Task: estimate the PBEsol + Kubo-Greenwood result for Re randomly substituted for Rh in cubic Rh [#225] (defect-to-lattice-site ratio 12.0:100, frozen ions, orientationally averaged).
Answer: residual resistivity ρ0 19.5 μΩ cm and specific residual resistivity of the defects ρ0/c 1.6 μΩ cm per % of sites

Task: estimate the LDA + Kubo-Greenwood on PBEsol geometries result for Ru randomly substituted for Cu in tetragonal CuAl2 [#140] (concentration 36% on the copper sublattice, 11.9 per 100 sites overall, frozen ions, orientationally averaged).
Answer: residual resistivity ρ0 54.6 μΩ cm and specific residual resistivity of the defects ρ0/c 4.6 μΩ cm per % of sites

Q: What does r2SCAN + Kubo-Greenwood on PBEsol geometries give for Ga randomly substituted for Ir in cubic Ir [#225] (defect-to-lattice-site ratio 2.9:100, frozen ions, orientationally averaged)?
A: The residual resistivity ρ0 is 11.2 μΩ cm and the specific residual resistivity of the defects ρ0/c is 3.9 μΩ cm per % of sites.

Task: estimate the r2SCAN + Kubo-Greenwood on PBEsol geometries result for Ta54N36O10 in the amorphous state (quenched from the liquid, stationary atoms) (remark: this method missed its lab check on glasses; the true value may be far higher, owing to localization; a learned potential made the glass).
Answer: residual resistivity ρ0 314 μΩ cm

Task: estimate the PBEsol + Kubo-Greenwood result for Ir randomly substituted for Cu in cubic Cu [#225] (defect-to-lattice-site ratio 12.0:100, frozen ions, orientationally averaged).
Answer: residual resistivity ρ0 69.4 μΩ cm and specific residual resistivity of the defects ρ0/c 5.8 μΩ cm per % of sites

Task: estimate the PBEsol + Kubo-Greenwood result for Ti72Al18N10 in the amorphous state (quenched from the liquid, stationary atoms) (remark: the same calculation in r2SCAN missed its lab check on glasses; one sample is partly crystalline; a learned potential made the glass).
Answer: residual resistivity ρ0 184 μΩ cm

Task: estimate the PBEsol + Kubo-Greenwood result for randomly placed Mg atoms on Ti sites in TiSi2 [Fddd] (6.2 per 100 lattice sites, or 19% of the Ti sites, atoms at rest, averaged over directions).
Answer: residual resistivity ρ0 105 μΩ cm and specific residual resistivity of the defects ρ0/c 17 μΩ cm per % of sites

Task: estimate the r2SCAN + Kubo-Greenwood on PBEsol geometries result for Ta48Si12C40 in the amorphous state (quenched from the liquid, stationary atoms) (remark: this method missed its lab check on glasses; some light atoms bonded to each other; a learned potential made the glass).
Answer: residual resistivity ρ0 215 μΩ cm